Calculated properties

Q: What does DFT (PBEsol) give for PtPd₇ (Cmmm) (+3% uniaxial strain parallel to [001])?
A: The density of electronic states g(E) within roughly 0.2 eV on either side of the Fermi level is 2.070 states/eV per atom, the energy difference ΔE with respect to the unstrained lattice is 3.925 meV atom⁻¹ and the longitudinal stress in uniaxial tension (+) or compression (−) is 3.230 GPa.

Task: estimate the r2SCAN meta-GGA result for Cs₃Li₃As₂ (R-3m).
Answer: m_h* (harmonic average over directions) 1.941 mₑ

Q: What does vdW-DF-cx give for C₁₄H₁₀Cl₄FeO₂S₇ (P-1) (pressure: 4 GPa)?
A: The net magnetization is 0.13 μB/atom.

Task: estimate the DD-RSH-CAM result for RuCuC₅N₆O (I4mm).
Answer: calculated band gap E_g 5.74 eV

Q: What does r2SCAN+D3(BJ) give for LuSe₅ (Cmcm) (+1.5% isotropic strain within the (010) plane)?
A: The density of electronic states g(E) within roughly 0.4 eV on either side of the Fermi level is 0.525 states/eV per atom, the energy difference ΔE with respect to the unstrained lattice is 4.351 meV atom⁻¹ and the half-trace of the in-plane stress tensor (compression negative) is 1.465 GPa.

Q: What does r2SCAN meta-GGA give for Ru₅Ir₂Ni (R-3m) (fixed Ru₅Co₂Ni cell)?
A: The mean nearest-neighbour (NN) spacing is 2.422 angstrom and the mean Ir-site bond distance (CN = 3) is 2.432 angstrom.

Q: What does DFT-LDA give for Ca₂In (Cmcm) (pressure: 3 GPa)?
A: The density of electronic states g(E) within roughly 0.2 eV on either side of the Fermi level is 0.761 states/eV per atom.

Q: What does DFT-LDA give for Ag₃SO₄F (P-43m) (-3.6% biaxial (001) strain at constant perpendicular cell length)?
A: The average electron effective mass is 0.40 mₑ.

Task: estimate the DFT-LDA result for Sr4Mg4SnGe3 (Pm).
Answer: calculated band gap E_g 0.00 eV

Q: What does r2SCAN+SOC give for Ga3TiSn2N2 (P3m1) (on the lattice of Sc3TiSn2N2)?
A: The density of electronic states g(E) within roughly 0.2 eV on either side of the Fermi level is 0.312 states/eV per atom.

Q: What does HSE06 hybrid DFT give for chalcopyrite silver aluminum sulfide ([110]–[001] shear strain: +3%)?
A: The mean nearest-neighbour (NN) spacing is 2.333 angstrom, the shortest bond length from Ag to its first coordination sphere is 2.565 angstrom and the largest Ag–ligand distance in the first coordination shell is 2.590 angstrom.

Q: What does PET-MAD-S 1.6 (machine-learned potential) give for Mo2GaC (R-3m)?
A: The formation energy from the elements is -0.08 eV atom⁻¹.

Task: estimate the DFT (PBEsol) result for zirconium titanate (P-42₁m) (+1% uniaxial strain parallel to [001]) (remark: doubtful).
Answer: average electron effective mass 1.21 mₑ

Task: estimate the r2SCAN meta-GGA result for CaYPd₂Sn₂ (P-3m1).
Answer: formation energy from the elements -0.88 eV atom⁻¹

Q: What does MACE-MPA-0 (machine-learned potential) give for TiW6Al (P4/mmm)?
A: The Voigt–Reuss–Hill shear modulus is 93.66 GPa, the Hill Young's modulus E_H is 252.0 GPa, the elastic stiffness c11 is 405.2 GPa, the elastic stiffness c12 is 199.5 GPa, the elastic stiffness c13 is 213.9 GPa and the elastic stiffness c33 is 381.4 GPa.

Q: What does DFT (PBEsol) give for MgCd₂Sn₂Se₅ (R-3m) (R-3m ordering, 20% unlike pairs)?
A: The density of electronic states g(E) within roughly 0.4 eV on either side of the Fermi level is 0.087 states/eV per atom and the relative energy taking the R3m atomic ordering with 20% unlike-species pairs as zero is -0.099 meV atom⁻¹.

Task: estimate the r2SCAN meta-GGA result for Ru₂Si (P6₃/mmc).
Answer: ρ_calc 9.672 g/cc, mean nearest-neighbour (NN) spacing 2.481 angstrom, unit cell dimension a 4.153 angstrom, cell parameter along the c axis 5.291 angstrom and avg. 1NN shell distance (Ru site) 2.683 angstrom
Experiment gives Ru2Si (Pnma) a density of 9.749 g/cm³ (X-ray).

Task: estimate the DFT (PBEsol) result for CaB2S4 (Cccm).
Answer: Debye temperature derived from elastic moduli 458.7 K

Q: What does MACE-MPA-0 (machine-learned potential) give for magnesium titanate (R-3) (R-3 ordering, 62% unlike pairs)?
A: The formation energy from the elements is -3.02 eV atom⁻¹.
Experimentally, MgTiO3 (geikielite, R-3) has a formation enthalpy of -375.8 kcal/mol.

Task: estimate the vdW-DF result for Nb₅WCo₄ (P4/mmm).
Answer: V/N 15.4 A^3/atom

Task: estimate the r2SCAN meta-GGA result for Mn₂CuSnS₄ (I-42m) (remark: doubtful: it includes the strain energy of another functional's geometry).
Answer: formation energy from the elements -0.68 eV atom⁻¹

Task: estimate the r2SCAN meta-GGA result for MgCdSe₂ (C2/m) (fixed MgPbSe₂ cell).
Answer: mean nearest-neighbour (NN) spacing 2.904 angstrom and mean Cd-site bond distance (CN = 6) 2.951 angstrom

Q: What does r2SCAN meta-GGA give for NbTaInC (P-3m1) (on the lattice of NbVInC)?
A: The elastic stiffness c33 is 398.0 GPa, the elastic stiffness c44 is 158.3 GPa, the Poisson's ratio (Voigt–Reuss–Hill average) is 0.276, the aggregate compressional wave velocity V_P is 6.057 km s⁻¹, the S-wave velocity of the polycrystalline material is 3.370 km s⁻¹ and the Debye temperature derived from elastic moduli is 456.8 K.

Task: estimate the r2SCAN meta-GGA result for AuIn₄ (I4₁/a) (fixed AuSn₄ cell).
Answer: density of electronic states g(E) within roughly 0.2 eV on either side of the Fermi level 0.418 states/eV per atom